Computed values

1. Pca2₁ ZrO<sub>2</sub> with 6.25% Gd on cation sites, compensated by vacancies on 1.56% of O sites, polar-phase (111) in-plane lattice, ε<sub>∥</sub> = -1%, this phase in its lowest-energy epitaxial orientation, single quasirandom Zr<sub>30</sub>Gd<sub>2</sub>O<sub>63</sub> supercell: r2SCAN+rVV10 mean Bader charge on Gd atoms 2.21 e, mean Bader charge on Zr atoms 2.68 e, mean Bader charge on O atoms -1.35 e
2. iPrOH adsorbed on Si0.5Ge0.5(100)-(2×1), with one Cl on each dimer atom, coverage 0.82 per nm², intact: rev-vdW-DF2//r2SCAN+rVV10 (remark: not checked against measurements; one random arrangement of the alloy) energy of adsorption, negative when adsorption is favorable -0.27 eV
3. OH-terminated m-HfO<sub>2</sub>(-111) (terminal OH: 2.3 nm⁻², bridging OH: 2.3 nm⁻²), N atom (bonded to N and O) of intact adsorbed N2O, at a coverage of 0.76/nm²: HSE06 ΔSCF on r2SCAN+rVV10 geometries (remark: its lab check passed, but had no case like this; less sure, as electrons probably drifted into a level that the hole pulls down) N 1s binding energy (referenced to the vacuum level of the adsorbate-free surface, calibrated to one measured line) 411.42 eV
4. HI* → H* + I* on I-precovered Mo(110) (6.2 I atoms/nm²), cell cross-section 1.12 nm^2: rev-vdW-DF2 (remark: not checked against measurements) ΔE of reaction with adsorbates at infinite separation -2.12 eV
5. gaseous Cd(OH), name: hydroxocadmium: ωB97M-V//ωB97X-D3(BJ) (remark: not checked against measurements) IP_vert 8.32 eV, IP_ad 8.26 eV, electron affinity at the fixed neutral geometry 1.60 eV, adiabatic electron affinity 1.73 eV, vertical detachment energy of the anion 1.87 eV
6. InGaZnO4 (R3m) with Si on 4% of the In sites (4.9×10²⁰ cm⁻³), crystal with Ga and Zn in separate layers, periodic array of neutral dopants, at the undoped r2SCAN lattice, no spin-orbit coupling: LAK on r2SCAN geometries (remark: not checked against measurements) n/N<sub>D</sub> 1
7. reaction Nb(N(CH3)2)2* + H* → Nb(N(CH3)2)* + HN(CH3)2* on Si-terminated NbSi2(10-12): optB88-vdW//rev-vdW-DF2 (remark: the same calculation in rev-vdW-DF2 missed its lab check) activation energy relative to the separately adsorbed reactants 1.34 eV
8. the reaction Rh(acac)3* → Rh(CH3C(O)CHC(CH2)O)(acac)2* + H* on Rh(111) precovered with 23.5 B per nm², 1.57 nm² cell, acac: acetylacetonate: RPBE//rev-vdW-DF2 (remark: this method puts whole depositions too far uphill; the surface itself rearranges; the layer rearranges into a higher form than its reference, and a lower one may exist; the layer has a lower arrangement that the search missed; the search may have missed a lower arrangement of the layer) ΔE of reaction with adsorbates at infinite separation -1.50 eV
9. wurtzite GaN with Be on 2.08% of the cation sites and O on 2.08% of the anion sites, zero pressure, one Ga<sub>47</sub>BeN<sub>47</sub>O SQS: r2SCAN (remark: the same calculation in r2SCAN+rVV10 missed its lab check) ε∞ (E ⊥ c) 5.32, extraordinary component of the high-frequency dielectric tensor, E ∥ c 5.47
10. zinc-blende boron nitride, sodium interstitial: HSE06 (remark: the carriers may be the host's own; a lower state may be missing; a further charge may be stable; this method missed its lab check) max. stable charge state q 1 e, q<sub>min</sub> (lowest stable charge state) 0.00 e
11. wurtzite AlN with Zr on 6.25% of the cation sites and compensating vacancies on 2.08% of the cation sites, (0001) film at -1% biaxial strain, one quasi-random Al44Zr3N48 cell: r2SCAN+rVV10 (remark: not checked against measurements) unit-cell parameter a 3.117 Å, c 4.991 Å
12. L12 TiRh<sub>3</sub>: r2SCAN (remark: not checked against measurements) Sharvin conductance per unit area through the (001) plane 1.06 ×10¹⁵ S/m², Sharvin conductance per unit area through the (110) plane 1.04 ×10¹⁵ S/m², Sharvin conductance per unit area through the (111) plane 1.06 ×10¹⁵ S/m², direction-averaged specific Sharvin conductance 1.05 ×10¹⁵ S/m²
13. bixbyite indium(III) oxide (space group Ia-3), indium monovacancy (V_In), indium site of C2 point symmetry, charge q = -3, scattering from mobile carriers omitted: r2SCAN + T-matrix and Boltzmann transport (remark: this method missed its lab check on dopants that give free carriers; the defect's scattering is probably a little low; the change in the bonds probably reaches beyond the atoms calculated; a lower structure may have been missed; this charge state may not be the stable one) defect concentration giving Δκ<sub>L</sub>/κ<sub>L</sub>,0 = −10% at 300 K 2.9e+19 per cm³, defect concentration giving Δκ<sub>L</sub>/κ<sub>L</sub>,0 = −50% at 300 K 4.6e+20 per cm³
14. gaseous SiFBr2I⁻, doublet, anion of: dibromofluoroiodosilane: ωB97X-D3(BJ) widest Br–Si–F angle 102 deg, smallest Br–Si–I valence angle 103 deg, widest Br–Si–I angle 150 deg, ∠F–Si–I 95 deg
15. C substituting for Si at the (113) twin boundary in C54 TiSi2, 1.4 solute atoms per nm², with a the shortest axis and c the longest: r2SCAN shortest C–Si interatomic distance 1.95 Å, shortest C–Ti interatomic distance 2.39 Å, Bader charge q<sub>B</sub> of the C impurity -2.53 e, Δδ<sub>n</sub> (normal expansion, relative to clean GB) -0.15 Å
16. wurtzite zinc(II) oxide (space group P6<sub>3</sub>mc), complex formed by a zinc vacancy defect and a gallium atom occupying a zinc lattice site, charge +1, spin 1, about Cs symmetry, nucleus: Zn with 4 O at 1.94 to 2.00 Å, 2.0 Å from the atom with the most spin, mean of 2 alike, the lower in isotropic coupling's size of 2 such: PBEsol on HSE06 geometries zinc-67 nuclear quadrupole coupling constant (NQCC) 11.8 MHz, Voronoi spin population of the atom 0.016 electrons
17. substitutional Si_(1−x)Al_x (Fd-3m, x = 3.12%, [Al] = 1.5×10²¹ cm⁻³), periodic dopants in charge state q = 0, undoped lattice parameters from r2SCAN, w/o SOC: HSE06 on r2SCAN geometries (remark: not checked against measurements) hole–dopant scattering potential (rms matrix element × cell volume) for states 0.82 Å⁻¹ apart and 0.32 eV from the band edge 100 eV Å³
18. clean W(110) surface, tricarbonyl(trimethylenemethane)ruthenium adsorbed on a full inhibitor layer of (dimethylamino)trimethylsilane (bound by SiMe3(NMe2) → SiC5H14N* + ½ H2; 2.0 per nm²), lateral cell area 1.48 nm², under 10 Pa of gas: transition-state theory on r2SCAN+rVV10 (remark: not checked against measurements; it binds more strongly between the inhibitors; with estimated vibrations) log₁₀ of the equilibrium fractional surface coverage of the undissociated molecule at 250 °C, reactions excluded -10.7
19. a-InGaZnO (In:Ga:Zn = 2:1:2), O atom (bonded to 2 In, 1 Ga and 1 Zn; 3.68 Å from the defect) at interstitial H (charge +1; as a hydroxyl; nearest metals Ga at 2.3 Å, Ga at 2.5 Å, Zn at 2.7 Å, Ga at 3.3 Å and In at 3.3 Å): LAK on r2SCAN geometries (remark: such values missed their lab check; a learned potential made the glass; includes a lasting rearrangement of the glass) ¹⁷O NMR quadrupolar coupling parameter C_Q 2.14 MHz
20. a-InGaZnO (In:Ga:Zn = 1:3:2), O atom (bonded to 1 In, 1 Ga and 1 Zn; 3.83 Å from the defect) at interstitial H (charge +1; as a hydroxyl; nearest metals Ga at 2.4 Å, In at 2.7 Å, In at 2.7 Å, Ga at 3.0 Å and Zn at 3.3 Å): LAK on r2SCAN geometries (remark: such values missed their lab check; a learned potential made the glass; the sign means little, as η is near 1) ¹⁷O NMR quadrupolar coupling parameter C_Q -4.08 MHz
21. 2H-MoSe<sub>2</sub> (space group P63/mmc) doped with 2.0×10²¹ cm⁻³ tantalum occupying 12.5% of the molybdenum sites, layered bulk, neutral dopants in a periodic supercell, undoped r2SCAN+rVV10 lattice parameters, without SOC: TASK on r2SCAN+rVV10 geometries (remark: not checked against measurements) host-core-aligned shift of the valence band maximum (VBM) with doping 0.197 eV, valence-band-edge spectral weight after doping 89 %, tantalum character of the valence band edge 9.0 %, minority-minus-majority spin splitting of the valence band maximum (VBM) 0.055 eV, E<sub>C</sub>(doped) − E<sub>C</sub>(undoped) with the host cores aligned 0.088 eV, retained spectral weight at the conduction band minimum (CBM) 90 %
22. Ru (space group P63/mmc), free-standing 0.94 nm thick (10-10) film, 8 atomic layers, both faces Ru-terminated and cut 0.78 Å above the next layer: r2SCAN (remark: this method missed its lab check on elements' work functions; magnetic here, unlike the bulk, perhaps spuriously) work function 4.71 eV
23. WSi<sub>2</sub> (tungsten disilicide) (space group I4/mmm), freestanding 0.68-nm-thick (110)-oriented thin film, 3 atomic planes, ordered array of 5.6 F adatoms per nm² on the upper surface: PBEsol on rescaled r2SCAN geometries highest atom-resolved magnetic moment 0.18 μ_B, lowest site magnetic moment (largest moment taken as positive) 0.00 μ_B, net magnetic moment per 10-atom cell (sum of atomic moments) 0.31 μ_B
24. interstitial H in amorphous In-Ga oxide (In:Ga = 1:1), mean over samples: DD-PBE0 (remark: a learned potential made the glass; not checked against measurements) charge transition level ε(+1/-1) below the CBM using the lowest-energy site of each charge state (-1 state restricted to the hydride) -0.63 eV
25. clean Ge(001) 2×1, reaction Si2H6(g) → Si2H5* + H* (dissociative adsorption; Si2H5 goes to the Ge atom and H to the Ga atom) at the two atoms of one dimer (bare Ge and bare Ga), periodic surface cell, 2.56 nm²: RPBE//r2SCAN+rVV10 (remark: r2SCAN+rVV10 missed its lab check on barriers) activation barrier relative to the adsorbed state 0.60 eV, E<sub>TS</sub> − E(separated reactants) 0.86 eV, energy barrier of the reverse step 1.14 eV, overall barrier height, largest energy difference between any state and a later, higher one 0.86 eV
26. the gas-phase addition MoO2Br2 + SiH4 → Mo(SiH3O)(OH)Br2: r2SCAN-D4//ωB97X-D3(BJ) (remark: not checked against measurements) ΔH‡ (298 K, singlet path, vs. separated reactants) 152.4 kJ/mol
27. Pt3Bi2Se2 (space group I213), r2SCAN structure: HSE06 + Boltzmann transport with a constant mean free path (remark: the same calculation in r2SCAN missed its lab check) weak-field ordinary Hall coefficient at 295 K 2.19 ×10⁻¹⁰ m³/C
28. glassy InGaZnO<sub>4</sub>, O atom (neighbours Ga at 1.86 Å (which has 5 O), Zn at 1.93 Å (4 O), Zn at 1.98 Å (5 O)), defect-free, melt-quenched sample 6, broadened by 1 eV, energy scale aligned to the experimental peak of ZnO: r2SCAN with half a core hole (remark: not checked against measurements; a learned potential made the glass) O K-edge XAS peak cross-section (1st of 3 peaks) 1.18 Mb, O K-edge absorption cross section at the 2nd of 3 peaks 1.11 Mb, maximum cross-section of the 3rd of 3 peaks in the O K-edge absorption spectrum 0.46 Mb
29. the gas-phase dissociative ionization e⁻ + CrOBr → CrBr + O⁺ + 2 e⁻: CCSD(T)//ωB97X-D3(BJ) (remark: not checked against measurements; a large triples correction) thermodynamic threshold energy at 0 K 18.64 eV
30. SiH(CH3)3 adsorbed on Cu(111): detailed balance with unit sticking on r2SCAN+rVV10//rev-vdW-DF2 (remark: the same calculation in rev-vdW-DF2 missed its lab check on binding energies) log10 of the desorption rate constant in s⁻¹ at 200 °C 8.4, log10 of the desorption rate constant in s⁻¹ at 300 °C 9.5, log10 of the desorption rate constant in s⁻¹ at 400 °C 10.3
31. a-InGaZnO (In:Ga:Zn = 4:1:1), O atom (of those within 4 Å) whose 1s level changes most at an O vacancy (charge 0): r2SCAN with half a core hole (remark: such values missed their lab check; a learned potential made the glass; some sites may ionize in a larger cell; some sites aren't minima in HSE06; some sites include a lasting rearrangement of the glass) centroid energy E<sub>c</sub> of the O K-edge X-ray absorption spectrum (integration window 528–548 eV, 1 eV broadening, measured ZnO peak as energy calibrant, largest value for 12 sites) 539.00 eV, 1σ spread of the O K-edge absorption centroid over 12 sites 0.30 eV, mean change in the oxygen K-edge X-ray absorption onset energy of the same atom on introducing the defect (12 sites) -0.36 eV, shift of the O K-edge absorption threshold with respect to the same atom in the absence of the defect, minimum across 12 sites -0.87 eV, O K-edge absorption onset shift relative to the same atom without the defect, maximum over 12 sites 0.20 eV, standard deviation (1σ) of the O K-edge absorption onset shift over 12 sites 0.28 eV
32. freestanding Hf<sub>0.5</sub>Zr<sub>0.5</sub>O<sub>2</sub> membrane with (100) faces and 8 cation layers, derived from the tetragonal P42/nmc polymorph, indexed with a = 3.6 Å, b = 3.6 Å, c = 5.2 Å, alternating Hf/Zr planes, +1.5% in-plane biaxial strain, unpassivated: r2SCAN+rVV10 (remark: not checked against measurements; the film left that phase as it relaxed, and what it became depends on the search) surface excess energy per unit area, averaged over both sides and referenced to the equally strained crystal 1.599 J m-2, formation energy from unstrained monoclinic (P21/c) bulk 584.3 meV per cation, abs(E<sub>vac</sub>(top face) − E<sub>vac</sub>(bottom face)) 0.00 eV